{"compound": "Ca4MnO5", "space_group": "I4/m", "system": "element: Mn", "method": "harmonic phonons (r2SCAN, with PBEsol+U's Born charges)", "frequency of the leading phonon instability in r²SCAN (negative, 0 if no mode is unstable) [1/cm]": -67, "r²SCAN maximum phonon frequency ω_max [1/cm]": 559}